DFT results

When CoCa3C4 (space group C2/m) is calculated with r2SCAN meta-GGA, the shortest Co–X distance (X in the first shell) is 1.800 Å and the maximum distance from Co to its first-shell neighbors is 1.800 Å.